Calculated properties

At the ωB97M-V//ωB97X-D3(BJ) level, the gas-phase abstraction Ti(CH3)2Cp2 + O → Ti(CH2)(CH3)Cp2 + OH (remark: this method missed its lab check on activation energies) shows an activation enthalpy at 298 K relative to the separated reactants on the triplet surface of -7.1 kJ mol⁻¹.
According to PW6B95-D3(BJ)//ωB97X-D3(BJ), the gas-phase formation of RhCl2I and SiH2ClI from RhCl3 and SiH2I2 via ligand exchange (remark: not checked against measurements; a ground state's spin is unsure) has a H(TS) − H(separated reactants) at 298 K on the singlet (S = 0) surface of -70.5 kJ mol⁻¹.
According to PW6B95-D3(BJ)//ωB97X-D3(BJ), the reaction NbBr5(g) + SiH2Cl2(g) → Nb(SiHCl2)Br4(g) + HBr(g) (remark: not checked against measurements) has a H(TS) − H(separated reactants) at 298 K on the singlet (S = 0) surface of 109.0 kJ mol⁻¹.
According to PBE0-D3(BJ)//ωB97X-D3(BJ), the gas-phase ligand exchange GeH4 + Al(N(CH3)2)3 → GeH3N(CH3)2 + AlH(N(CH3)2)2 (remark: not checked against measurements; the saddle lies below the separated products) has a H(TS) − H(separated reactants) at 298 K on the singlet (S = 0) surface of 40.5 kJ mol⁻¹.
According to r2SCAN-D4//ωB97X-D3(BJ), the gas-phase oxygen transfer Ir(hfac)(CO) + N2O → IrO(hfac)(CO) + N2 (hfac: hexafluoroacetylacetonate) (remark: the same calculation in ωB97M-V missed its lab check on activation energies; strong spin-orbit coupling is left out; a far lower saddle may exist) has an activation enthalpy at 298 K relative to the separated reactants on the triplet surface of 64.2 kJ mol⁻¹.
At the CCSD(T)//ωB97X-D3(BJ) level, the gas-phase reaction of Ir(CH2CHCH2)(CO)2 with H2O giving the oxidative-addition product IrH(CH2CHCH2)(OH)(CO)2 (remark: the same calculation in ωB97M-V missed its lab check on activation energies; its basis overbinds saddles with such heavy atoms, so the barrier is probably too low) shows a H(TS) − H(separated reactants) at 298 K on the singlet (S = 0) surface of 141.3 kJ mol⁻¹.
According to ωB97M-V//ωB97X-D3(BJ), the gas-phase reaction Hf(N(CH3)2)3Cp + Si(NH2)4 → Hf(N(CH3)2)3(NH2) + Si(NH2)3(cyclo[CHCHCHCHCH]) (second reactant: a molecular model of an amino group; surface modeled: silicon nitride) (remark: not checked against measurements; the saddle lies below the separated products; another of the model's groups binds in the highest saddle, which may lie too low) has a H(TS) − H(separated reactants) at 298 K on the singlet (S = 0) surface of 78.2 kJ mol⁻¹.
At the r2SCAN-D4//ωB97X-D3(BJ) level, the gas-phase protolysis Pt(MeCp)(CH3)I2 + HI → Pt(MeCp)I3 + CH4 (remark: the same calculation in ωB97M-V missed its lab check on activation energies) shows a H(TS) − H(separated reactants) at 298 K on the singlet (S = 0) surface of 119.0 kJ mol⁻¹.